DFT results

initially bare C-type (bixbyite) In₂O₃(111) after HBr adsorption to a surface coverage of 5.1 per square nanometer, 1.78 nm² slab cell by r2SCAN+rVV10 (remark: a rebuilt layer, which a real surface needn't reach; from a provisional projection) => bond-averaged ICOHP before surface treatment for the retained back bonds to oxygen of a raised surface indium atom binding 3 added Br -4.16 eV, mean ICOHP after surface treatment for the intact indium–oxygen back bonds of a lifted surface In attached to 3 added Br -4.06 eV
clean Ru(0001), reaction C4H7O* + H2 → butanal + H* at a full inhibitor layer of butanal (bound by butanal → C4H7O* + ½ H2; 3.8 per nm²), 1.57 nm² supercell, gas pressure 10 Pa by transition-state theory on optB88-vdW//r2SCAN+rVV10 (remark: r2SCAN+rVV10 missed its lab check on layers' densities and losses; includes a rearrangement of the surface; the adsorbed molecule has a nearly broken bond; the loss may only thin the layer; with estimated vibrations) => common logarithm of the net per-site reaction rate in s⁻¹ at 150 °C, competition from other reactions ignored -2.0, common logarithm of the net per-site reaction rate in s⁻¹ at 250 °C, competition from other reactions ignored 0.0, common logarithm of the net per-site reaction rate in s⁻¹ at 350 °C, competition from other reactions ignored 1.3, common logarithm of the net per-site reaction rate in s⁻¹ at 450 °C, competition from other reactions ignored 2.1
amorphous In-Ga-Zn oxide (In:Ga:Zn = 2:1:1), O atom (bonded to 2 In and 1 Ga; 2.39 Å from the defect) at interstitial H (charge +1; as a hydroxyl; nearest metals In at 2.6 Å, In at 2.7 Å, In at 2.7 Å, Zn at 2.8 Å and Ga at 3.2 Å) by r2SCAN (remark: not checked against measurements; a learned potential made the glass; without the cell's charged background, about 0.2 eV higher per unit of positive charge; with the core hole its sign may differ) => O 1s XPS binding energy shift (initial-state approximation) referenced to the mean of all O sites in the defect-free film 0.03 eV, initial-state O 1s core-level binding energy shift relative to the same atom in the defect-free structure 0.33 eV
OH-terminated m-HfO₂(-111) (terminal OH: 2.3 nm⁻², bridging OH: 2.3 nm⁻²), Hf atom (in C6H17HfN2; bonded to H and 2 N, and to 2 O of the surface) of the adsorbed product of the step O-Hf(NEtMe)3* → O-HfH(NEtMe)2* + MeN=CHMe (earlier: Hf(NEtMe)4 binds at O-H and loses NEtMe as HNEtMe), coverage 0.76 × 10¹⁴ cm⁻² by PBEsol ΔSCF on r2SCAN+rVV10 geometries (remark: its lab check passed, but had no case like this; the product may have lower forms; less sure for a transition metal in a compound) => Hf 4f7/2 CLS relative to the substrate component -0.73 eV